Simulation summary

| Formula | System | Method | Remark | Result |
|---|---|---|---|---|
| interfacial diffusion of In at the Ir(111)/α-quartz SiO$_{2}$(0001) coincidence interface with O termination | coincidence-site match of 13:4 surface cells, θ = 13.9°, SiO$_{2}$ strain -0.4%, -0.4% | RPBE | the same calculation in r2SCAN missed its lab check; an idealized interface; metastable, as the host can rebuild around the defect; may depend on the cell's width | barrier to indium migration by an interstitial or interstitialcy mechanism along [$\bar{1}$01] 1.47 eV; barrier to indium migration by an interstitial or interstitialcy mechanism along [1$\bar{2}$1] 1.47 eV |
| In diffusion within the Σ5 symmetric tilt grain boundary with (310) boundary plane and [001] tilt axis in fcc Rh | - | DFT-r2SCAN | this method missed its lab check; may depend on the cell's width | barrier to indium migration by an interstitial or interstitialcy mechanism along [001] 1.05 eV; barrier to indium migration by an interstitial or interstitialcy mechanism along [1$\bar{3}$0] 1.27 eV |